Relaxed structures from a DFT study of the reaction InCH3(g) → InCH3* (adsorption of a growth species) on clean GaSb(110)

They can include metastable forms and reference structures, such as a clean host or a free molecule. Learned potentials proposed many of the starting structures, and made any amorphous part.

A slab (CGa30H15InSb30), relaxed in r2SCAN+rVV10 with the first 24 atoms held:
77
Lattice="12.9505 0 0 0 12.2098 0 0 0 27.5" pbc="T T F"
H 2.158 3.586 6
H 6.475 3.586 6
H 10.792 3.586 6
H 2.158 9.691 6
H 6.475 9.691 6
H 10.792 9.691 6
H 0 0.906 6.122
H 4.317 0.906 6.122
H 8.634 0.906 6.122
H 0 7.011 6.122
H 4.317 7.011 6.122
H 8.634 7.011 6.122
Ga 0 0 7.404
Ga 4.317 0 7.404
Ga 8.634 0 7.404
Sb 2.158 4.579 7.404
Sb 6.475 4.579 7.404
Sb 10.792 4.579 7.404
Ga 0 6.105 7.404
Ga 4.317 6.105 7.404
Ga 8.634 6.105 7.404
Sb 2.158 10.684 7.404
Sb 6.475 10.684 7.404
Sb 10.792 10.684 7.404
Ga 2.157 2.966 9.51
Ga 6.476 2.967 9.511
Ga 10.792 2.981 9.528
Ga 2.147 9.075 9.519
Ga 6.486 9.075 9.519
Ga 10.792 9.084 9.524
Sb 4.317 1.442 9.562
Sb 8.64 1.441 9.585
Sb 12.943 1.441 9.584
Sb 4.317 7.565 9.566
Sb 8.641 7.552 9.577
Sb 12.942 7.552 9.577
Ga 4.317 12.064 11.643
Sb 2.159 4.506 11.676
Sb 6.474 4.506 11.677
Sb 10.792 4.499 11.721
Ga 0.004 6.033 11.723
Ga 4.317 6.046 11.707
Ga 8.629 6.033 11.723
Sb 10.792 10.542 11.743
Sb 2.143 10.564 11.714
Sb 6.49 10.563 11.714
Ga 8.643 12.1 11.713
Ga 12.94 12.1 11.712
Sb 4.316 1.376 13.748
Ga 2.208 2.946 13.813
Ga 6.425 2.946 13.814
Sb 4.316 7.65 13.841
Sb 0.01 1.451 13.853
Sb 8.623 1.451 13.853
Ga 10.791 2.97 13.902
Sb 0.05 7.552 13.91
Sb 8.582 7.551 13.91
Ga 10.791 9.048 13.985
Ga 2.164 9.209 14.029
Ga 6.469 9.209 14.028
Ga 4.316 5.631 15.465
Ga 8.658 5.505 15.561
Ga 12.924 5.505 15.56
Ga 0.018 11.678 15.571
Ga 8.615 11.678 15.572
Ga 4.317 12.193 15.973
Sb 2.236 4.223 16.18
Sb 6.395 4.224 16.181
Sb 10.791 4.174 16.312
Sb 10.792 10.391 16.291
Sb 2.232 10.527 16.343
Sb 6.401 10.527 16.343
In 4.316 2.118 17.583
H 4.307 4.148 19.428
C 4.314 3.065 19.537
H 3.428 2.748 20.087
H 5.208 2.76 20.083

A slab (CGa30H15InSb30), relaxed in r2SCAN+rVV10 with the first 24 atoms held:
77
Lattice="12.9505 0 0 0 12.2098 0 0 0 27.5" pbc="T T F"
H 2.158 3.586 6
H 6.475 3.586 6
H 10.792 3.586 6
H 2.158 9.691 6
H 6.475 9.691 6
H 10.792 9.691 6
H 0 0.906 6.122
H 4.317 0.906 6.122
H 8.634 0.906 6.122
H 0 7.011 6.122
H 4.317 7.011 6.122
H 8.634 7.011 6.122
Ga 0 0 7.404
Ga 4.317 0 7.404
Ga 8.634 0 7.404
Sb 2.158 4.579 7.404
Sb 6.475 4.579 7.404
Sb 10.792 4.579 7.404
Ga 0 6.105 7.404
Ga 4.317 6.105 7.404
Ga 8.634 6.105 7.404
Sb 2.158 10.684 7.404
Sb 6.475 10.684 7.404
Sb 10.792 10.684 7.404
Ga 2.147 2.969 9.519
Ga 6.487 2.969 9.519
Ga 10.792 2.979 9.524
Ga 2.158 9.071 9.51
Ga 6.475 9.071 9.51
Ga 10.792 9.085 9.527
Sb 8.641 1.447 9.577
Sb 12.943 1.447 9.577
Sb 4.317 1.46 9.567
Sb 4.317 7.546 9.562
Sb 8.64 7.546 9.584
Sb 12.944 7.546 9.584
Ga 4.316 5.958 11.643
Sb 10.792 4.437 11.744
Sb 2.142 4.459 11.714
Sb 6.49 4.458 11.714
Ga 8.643 5.995 11.712
Ga 12.94 5.995 11.712
Sb 2.159 10.61 11.677
Sb 6.474 10.609 11.677
Sb 10.792 10.603 11.72
Ga 0.004 12.137 11.724
Ga 8.629 12.137 11.724
Ga 4.317 12.151 11.708
Sb 4.316 7.478 13.75
Sb 4.316 1.546 13.841
Ga 2.209 9.049 13.814
Ga 6.424 9.048 13.812
Sb 0.051 1.446 13.911
Sb 8.582 1.446 13.911
Sb 0.01 7.556 13.853
Sb 8.623 7.556 13.853
Ga 10.792 9.075 13.902
Ga 10.791 2.942 13.986
Ga 2.163 3.106 14.029
Ga 6.469 3.105 14.029
Ga 4.315 11.736 15.462
Ga 0.018 5.572 15.572
Ga 8.615 5.572 15.571
Ga 8.66 11.608 15.561
Ga 12.925 11.608 15.56
Ga 4.314 6.091 15.979
Sb 2.237 10.327 16.181
Sb 6.394 10.328 16.175
Sb 10.792 4.286 16.291
Sb 2.231 4.422 16.345
Sb 6.4 4.424 16.343
Sb 10.792 10.277 16.313
In 4.327 8.232 17.583
H 4.229 10.255 19.435
C 4.358 9.179 19.536
H 5.318 8.971 20.012
H 3.553 8.772 20.149
